DFT results

TaTiW4 (space group No. 12)
functional: r2SCAN
unit-cell parameter a: 10.17 Å
b-axis lattice constant: 3.178 Å
lattice parameter c: 6.355 Å
crystallographic density Dx: 16.40 g cm⁻³
nearest-neighbor distance averaged over all atoms: 2.730 Å
β angle of the conventional unit cell: 108.2 degrees